DFT results

r²SCAN gives the N_i-O_i defect pair in ruthenium metal (P6₃/mmc) (supercell of 96 sites, pair distance 2.23 Å, 1 shared host neighbour, N with 4 and O with 4 neighbouring Ru) a relaxation volume difference ΔΩ_rel (pair minus sum of isolated defects) of 1.2 Å3, a largest shift in position of any host atom of 0.35 Å, a N Bader charge of -0.99 e, a nearest N–Ru separation of 1.84 Å, an O Bader charge of -0.95 e and a nearest O–Ru separation of 1.85 Å.